Computed values

The reaction [CHO2]* + HfCp(NMe2)3 → NMe2* + [CHO2]Hf(C5H5)(NMe2)2 (HfCp(NMe2)3 = (cyclopentadienyl)tris(dimethylamido)hafnium) at a full inhibitor layer of HCOOH (bound by HCOOH + OH* → CHO2* + H2O; 4.1 per nm²), less one molecule per cell, on amorphous SiO2 with 4.1 OH per nm² (1.45 nm² cell, gas at 10 Pa) was studied in transition-state theory on optB88-vdW//r2SCAN+rVV10 (remark: not checked against measurements; from a constrained structure, not a true saddle; one patch of a glass that a learned potential made; the separated products may be too high; the slab has a lower form; with estimated vibrations), where its log10(r_net / s⁻¹) per site at 150 °C, competing reactions neglected equals -1.2, its log10(r_net / s⁻¹) per site at 250 °C, competing reactions neglected equals -1.9 and its log10(r_net / s⁻¹) per site at 350 °C, competing reactions neglected equals -2.4.